[MACE-MPA-0 (machine-learned potential)] MgCdSiGeO6 (R3, no. 146), +2.25% biaxial strain parallel to (0001), zero out-of-plane strain: strain energy per atom = 15.16 meV atom⁻¹, average of the two in-plane principal stresses (tension taken as positive) = 9.964 GPa
[DFT-PBEsol] GeSi7 (Pmm2, no. 25), [100]–[010] shear strain: +4.5%: strain energy per atom = 5.944 meV atom⁻¹, shearing stress = 2.080 GPa
[DFT-r2SCAN] GaAl3Sb2As2 (Pm, no. 6), -1% [010] uniaxial strain: strain energy per atom = 0.811 meV atom⁻¹, stress along the uniaxial loading direction (positive for tension) = -1.023 GPa
[DFT (LDA)] silver magnesium gallium selenide AgMg2GaSe4 (Pmn2_1, no. 31), +1.2% biaxial strain parallel to (010): strain energy per atom = 1.624 meV atom⁻¹, average of the two in-plane principal stresses (tension taken as positive) = 0.865 GPa